r2SCAN meta-GGA run on trigonal HfZrCS (space group P-3m1), point defect Br_S, 1 in 8 finished: substitution energy = 2.38 eV
r2SCAN+SOC run on trigonal In3Al3P5Sb (space group P3m1), point defect Ge_Al (site 2 of 3), 1 in 12 (remark: doubtful: it includes the strain energy of another functional's geometry) finished: substitution energy = 1.86 eV